At the HSE06 at r²SCAN's lattice level, the N–Ge complex (N_O–Ge_Zr) in monoclinic ZrO2 (charge +4, at a 3-fold site of O, C1 symmetry) shows a smallest bond length r(N–O) at the defect centre of 1.280 angstrom. At the RPBE at r²SCAN's lattice level, the Ti–N complex (Ti_Hf–N_O) in o-HfO2 [Pca2_1] (charge +1, at a 3-fold site of O, C1 symmetry) shows a N-O bond distance at the defect site of 1.520 angstrom.